First-principles data

Compound & Symmetry & Case & Functional & Remark & Result \\
\hline
NbSi2 & P6422 & (10-10) surface, outer planes as cut: Nb/Si2/Si/Nb2 at depths of 0.0/0.7/1.3/2.1 Å & optB88-vdW//rev-vdW-DF2 & not checked against measurements & surface energy (at mid-range chemical potentials) 2.45 J m⁻² \\
melt-quenched amorphous InGaZnO$_{4}$ (quench rate 270 K/ps) & - & O atom (bonded to 1 In, 1 Ga and 1 Zn at 1.80 to 2.10 Å), defect-free, quenched sample 8 & LAK on r2SCAN geometries & such values missed their lab check; a learned potential made the glass & ¹⁷O NMR quadrupolar coupling parameter C_Q 5.73 MHz \\